harmonic transition-state theory on RPBE//rev-vdW-DF2 gives *CH3C(C)CHC(CH3)CHO → *CH3C(C)CC(CH3)CHO + *H over Ru(10-11) a log10 of the forward rate constant in s⁻¹ at 200 °C of 7.2, a log10 of the forward rate constant in s⁻¹ at 300 °C of 8.3, a log10 of the forward rate constant in s⁻¹ at 400 °C of 9.0 and a log₁₀(k_−1/s⁻¹), reverse step, per site with θ = 1 for each reacting adsorbate, T = 300 °C of 4.7.